Calculated properties

1. monoclinic HfO2 (P21/c), (V_O + Ba_Hf) complex, on the O site with 3 Hf neighbours at a mean 2.08 Å, net spin 1 μB at charge +1 and 0 μB at charge 0: DD-r²SCAN (remark: one charge is never the lowest (negative U); such values missed their lab check) vertical emission energy if radiative (electron capture at charge +1) 4.00 eV
2. α-cristobalite SiO2(101) with 4.9 single silanols per nm², C atom (bonded to 3 C and Y; one of 3 alike) of intact adsorbed Y(EtCp)3, coverage 0.61 per nm²: r²SCAN ΔSCF on r²SCAN+rVV10 geometries (remark: not checked against measurements) core-level C 1s binding-energy shift (relative to C bonded to 3 C and Y in gaseous Y(EtCp)3) -0.50 eV, initial-state part of the C 1s shift (relative to C bonded to 3 C and Y in gaseous Y(EtCp)3) 0.10 eV, final-state (screening) part of the C 1s shift (relative to C bonded to 3 C and Y in gaseous Y(EtCp)3) -0.60 eV
3. Ru(CO)5* → Ru(CO)4* + CO* on Ru(0001) precovered with 5.0 O atoms/nm², 1.59 nm² cell: rev-vdW-DF2 Ru-O distance in the transition state (breaking bond) 2.70 Å, magnitude of the transition state's imaginary frequency (rigid slab) 54 cm-1, net Bader charge on the adsorbate in the transition state -1.18 e, zero-point correction to the forward barrier -0.01 eV
4. alpha-Al2O3 (R-3c), Y on Al's site next to a vacancy of Al, in its lowest form at each charge: DFT-r2SCAN (remark: not checked against measurements) transition level above valence band (-1/-3) 1.09 eV, pressure coefficient of the transition level's height above the valence band (-1/-3) 12 meV/GPa, pressure coefficient of the transition level's depth below the conduction band (-1/-3) 37 meV/GPa
5. Cl-terminated Ge(100)-(2×1) (one Cl per dimer atom), one impact of a neutral 50 eV Ar atom, incident along the normal, aimed at a point 0.1 Å from the middle of the widest gap between the top atoms, on a line that passes 0.09 Å from Ge 2.6 Å below the top and 1.91 Å from Ge 4.0 Å below the top, slab at 0 K, depths below the host's highest atom, negative above it: r²SCAN molecular dynamics (remark: one trajectory, not a mean) kinetic energy of the slab (at 216.4 fs) 5.28 eV, kinetic energy of the slab (at 342.4 fs) 4.29 eV
6. a free-standing (111) film of 5 cation layers cut from polar orthorhombic (Pca21) ZrO2, polar axis c, with 1 HCl taken up on each face per 46 Å² cell: r²SCAN+rVV10 (remark: not checked against measurements; it may have no barrier to the lower form; sensitive to the arrangement of H; only metastable) vacuum level at the polarization's positive face minus that at its negative face -1.35 eV, change in ionisation energy from the bare film (from the bulk band edge, mean of both faces) 0.77 eV
7. Langmuir–Hinshelwood step Al(CH3CH(CH2)CH3)* + H* -> Al* + CH3CH(CH3)CH3* over Al-terminated Ni2Al3(10-11): r²SCAN+rVV10//rev-vdW-DF2 (remark: the same calculation in rev-vdW-DF2 missed its lab check) activation barrier from the separately adsorbed reactants 1.91 eV
8. amorphous In-Ga-Zn oxide (In:Ga:Zn = 3:2:1), O atom (bonded to 2 In, 1 Ga and 1 Zn; 3.66 Å from the defect) at interstitial H (charge +1; as a hydroxyl; nearest metals Zn at 2.3 Å, Ga at 2.4 Å, In at 2.6 Å, Ga at 3.0 Å and In at 3.0 Å): DFT-r2SCAN (remark: not checked against measurements; a learned potential made the glass; without the cell's charged background, about 0.2 eV higher per unit of positive charge; with the core hole its sign may differ) initial-state O 1s binding-energy shift (relative to its element's mean in the defect-free film) 0.65 eV, initial-state O 1s binding-energy shift (relative to the same atom without the defect) 0.02 eV